First-principles data

| Crystal | Symmetry | Case | Method | Remark | Result |
|---|---|---|---|---|---|
| Mo3S4 | #2 | - | r2SCAN | - | rms atomic displacement of molybdenum per Cartesian direction at 0 K 0.032 Å; rms atomic displacement of sulfur per Cartesian direction at 0 K 0.044 Å |
| CsAuSe3 | #15 | - | r2SCAN+rVV10 | - | avg. on-site spring constant k of Cs 25 N/m; avg. on-site spring constant k of Au 119 N/m; avg. on-site spring constant k of Se 110 N/m |
| BaAg2O4 | I41/a | at 300 K | r2SCAN | - | lattice thermal conductivity κ_L of an individual 100 nm crystallite along the a axis 5.5 W/(m·K); phonon thermal conductivity in the b direction inside one 100 nm grain 5.5 W/(m·K); phonon thermal conductivity in the c direction inside one 100 nm grain 5.7 W/(m·K) |
| cesium uranate (Cs2UO4) | #139 | - | r2SCAN | without LO-TO splitting | highest-frequency Γ mode without LO–TO splitting 667 1/cm |
| Al5Sb3Te3 | #25 | - | HSE06 | - | electronic part of the relative permittivity (ε_el) 8.32; index of refraction (n) 2.89; double refraction 0.007; reflectance R (hν < E_g) 0.235; clamped-ion polarisability 57.0 Å³ per formula unit |
| Rb2Se2O7 | C2/c | - | r2SCAN | - | highest polar longitudinal optical phonon frequency 986 1/cm |
| BaYCuTeSe2 | #63 | p-type carriers | HSE06 with spin–orbit coupling | - | thermopower at 600 K for a doping level of 1e+18 cm⁻³ 521 μV K⁻¹; thermopower at 600 K for a doping level of 1e+19 cm⁻³ 326 μV K⁻¹; thermopower at 600 K for a doping level of 1e+20 cm⁻³ 155 μV K⁻¹; thermopower at 600 K for a doping level of 1e+21 cm⁻³ 52 μV K⁻¹ |
| Ag2CdSiO4 | I-4 | - | r2SCAN | - | NN Si–O separation 1.64 Å; NN Cd–O separation 2.19 Å; NN Ag–O separation 2.35 Å |
| MgSb2O6 | P42/mnm | - | r2SCAN | - | √⟨u_c²⟩ of Mg at 298 K 0.059 Å; rms displacement of Mg perpendicular to c at 298 K 0.071 Å; √⟨u_c²⟩ of Sb at 298 K 0.045 Å; rms displacement of Sb perpendicular to c at 298 K 0.052 Å; √⟨u_c²⟩ of O at 298 K 0.062 Å; rms displacement of O perpendicular to c at 298 K 0.075 Å |
| MgZn3S4 | P-43m | - | r2SCAN | - | highest phonon frequency ω_max 402 1/cm; highest LO phonon frequency at Γ 397 1/cm; average phonon frequency ⟨ω⟩ 223 1/cm; Debye characteristic temperature from the first moment of the phonon spectrum 427 K; widest phononic band gap 40 1/cm; ZPE 41.4 meV per atom |
| lithium iron arsenide (LiFeAs) | #129 | - | r2SCAN | - | vibrational free energy at 50 K 39 meV per atom; vibrational free energy at 100 K 36 meV per atom; vibrational free energy at 200 K 22 meV per atom; vibrational free energy at 298 K -3 meV per atom; vibrational free energy at 600 K -119 meV per atom; vibrational free energy at 1000 K -333 meV per atom |
| BaMn2O4(O2)2 | #70 | - | r2SCAN | - | vibrational free energy at 50 K 73 meV per atom; vibrational free energy at 100 K 71 meV per atom; vibrational free energy at 200 K 61 meV per atom; vibrational free energy at 298 K 43 meV per atom; vibrational free energy at 600 K -44 meV per atom; vibrational free energy at 1000 K -214 meV per atom |
| MgCoSnO4 | Imma | - | r2SCAN+U | - | vibrational free energy at 50 K 68 meV per atom; vibrational free energy at 100 K 67 meV per atom; vibrational free energy at 200 K 59 meV per atom; vibrational free energy at 298 K 45 meV per atom; vibrational free energy at 600 K -35 meV per atom; vibrational free energy at 1000 K -197 meV per atom |
| chromyl fluoride (CrO2F2) | #14 | electrons in the conduction band | r2SCAN with spin–orbit coupling | The electrons are so heavy that they may hop rather than move in bands, which the calculation assumes | maximum PF/τ at 300 K 9.6 ×10¹⁰ W/(m K² s); maximum PF/τ at 600 K 9.3 ×10¹⁰ W/(m K² s); maximum PF/τ at 900 K 8.2 ×10¹⁰ W/(m K² s) |
| half-Heusler ZrPdSn | - | at a temperature of 600 K | r2SCAN | - | median MFP of heat-carrying phonons 22 nm; median v_g (heat carriers) 2.5 km/s; τ_median of heat-conducting phonons 8.0 ps |
| BiPtAlO6 | P-31c | at 600 K | r2SCAN | - | wavenumber below which vibrational modes carry 50% of the heat current 73 1/cm; wavenumber below which vibrational modes carry 90% of the heat current 140 1/cm |